Calculated properties

Q: What does vdW-DF2 give for Ga2Al2PSb3 (C2, No. 5)?
A: The ΔHf is -0.34 eV per atom.

Q: What does MS-B86bl give for AuCu2AsSe4 (P-42m, No. 111)?
A: The ΔHf is 0.10 eV per atom.

Task: estimate the BEEF-vdW result for La4SnPTe2 (P2/m, No. 10).
Answer: ΔHf -1.40 eV per atom

Q: What does LDA give for Hf4TiNbN6 (P3m1, No. 156) (remark: doubtful: it includes the strain energy of another functional's geometry)?
A: The ΔHf is -2.04 eV per atom.